{"formula": "SnZnAc2", "sg": "Fm-3m, no. 225", "xc": "r²SCAN", "mean atomic volume [Å³/atom]": 32.4}
{"formula": "MgPbS2", "sg": "R3m, no. 160", "xc": "GGA-PBE", "harmonic mean of the directional hole effective masses [m0]": 1.491}
{"formula": "Ca2Mn2SiO7", "sg": "P21", "xc": "PBE+U", "highest spin magnetic moment among all atomic sites [μB]": 3.810}
{"formula": "ZrTiSr2O6", "sg": "P4/mmm, no. 123", "case": "on the lattice of Sr2HfZrO6", "xc": "LDA", "computed energy band gap [eV]": 1.60}